Calculated properties

La2H5 in I41/amd, neutral C interstitial, 28-atom cell, H-rich; r2SCAN meta-GGA; defect formation energy: 1.15 eV
MgScAu2Si2 in No. 187, neutral antisite Au on the Sc sublattice (Au_Sc), 24-atom cell, μi = μi(pure element); SCAN (remark: doubtful: it includes the strain energy of another functional's geometry); defect formation energy: 3.21 eV